First-principles data

Heusler NaLi2Sb; LDA (remark: without LO-TO splitting); maximum zone-center phonon frequency (no LO-TO splitting): 309 1/cm
MgZn2O3 (P3m1), -2% uniaxial strain along [1-100]; PET-OMAD-S+D3(BJ) (machine-learned potential); average volume per atom: 11.6 Å3/atom
antifluorite K2O; PBE0; calculated direct gap E_g,dir: 4.078 eV
Nb4HfN5 (I4/m, no. 87), applied [001]–[100] shear of +1.5%; GGA-PBE; mean NN distance: 2.184 Å; min. N–1NN distance: 2.183 Å; first-shell N bond distance (max.): 2.354 Å
SnAgAu2 (P-6m2, no. 187); PET-OMat-S (machine-learned potential); heat of formation: -0.05 eV per atom
klockmannite CuSe (P63/mmc), +1.2% biaxial strain in the (0001) plane; GGA-PBEsol; average DOS within approximately ±0.4 eV of the Fermi level: 0.335 states/eV per atom
SnNiP2O8 (C2/m, no. 12); GGA-PBE (remark: doubtful); hole effective mass m_h* harmonically averaged over directions: 7.369 m_e
MgGeN2 (P3m1); GGA-PBE; average volume per atom: 12.4 Å3/atom
perovskite-type Mn4C, -3% (111) biaxial strain; GGA-PBEsol (remark: doubtful); average DOS within approximately ±0.2 eV of the Fermi level: 0.821 states/eV per atom; spin polarisation in the vicinity of the Fermi level: 48.57 %; maximum spin magnetic moment on a single atom: 2.853 Bohr magnetons
MnFePtNi (P4mm); LDA; average DOS within approximately ±0.2 eV of the Fermi level: 0.914 states/eV per atom; average Fermi velocity: 3.075 10⁵ m/s; spin polarisation in the vicinity of the Fermi level: -25.74 %; maximum spin magnetic moment on a single atom: 3.215 Bohr magnetons
SiGe7 (P-43m), +0.8% biaxial strain in the (111) plane; GFN1-xTB (tight binding); energy relative to the unstrained structure: 1.309 meV atom⁻¹; direction-averaged in-plane stress σ_ip (positive for tension): 1.080 GPa
Ni5PtCo2 (P4/mmm, no. 123); SevenNet-l3i5 (machine-learned potential); average volume per atom: 11.5 Å3/atom
Ca2NF (P-3m1, no. 164); HSE06@PBE; calculated direct gap E_g,dir: 2.547 eV
SnZrBa2O6 (P4/mmm, no. 123); GGA-PBE (remark: without LO-TO splitting); maximum zone-center phonon frequency (no LO-TO splitting): 662 1/cm
GaCuS2 (P4/mmm, no. 123), uniaxial [001] strain of +1%; GGA-PBEsol; average DOS within approximately ±0.2 eV of the Fermi level: 0.374 states/eV per atom; average Fermi velocity: 7.034 10⁵ m/s; energy relative to the unstrained structure: 0.829 meV atom⁻¹; uniaxial tensile stress (negative in compression): 1.690 GPa
Sn2CuAg5 (Pm, no. 6); GGA-PBEsol; heat of formation: -0.02 eV per atom
PbCd2GeAs4 (I-4, no. 82); WC; average volume per atom: 27.7 Å3/atom
TaWCrAsP2 (Cm); SCAN; average DOS within approximately ±0.4 eV of the Fermi level: 0.499 states/eV per atom
V2FeC2 (Pnnm, no. 58); GGA-PBE; a: 6.999 Å; unit-cell parameter b: 8.674 Å; c-axis length: 2.952 Å
NiCoSi4 (R-3m, no. 166); GFN1-xTB (tight binding); average volume per atom: 14.2 Å3/atom
W2Mo2S5Se3 (P3m1); HSE06@PBE; calculated E_gap: 1.01 eV
MgCdTe2 (P-4m2), +2.4% uniaxial strain along [001]; GW (G0W0@PBE); calculated direct gap E_g,dir: 2.452 eV
MgTi (R-3m), on the lattice of MgHf; LDA; average DOS within approximately ±0.2 eV of the Fermi level: 0.951 states/eV per atom; average Fermi velocity: 2.564 10⁵ m/s
Ba2ScVN4 (P4mm), -1.2% biaxial strain in the (100) plane; GGA-PBE; average volume per atom: 16.4 Å3/atom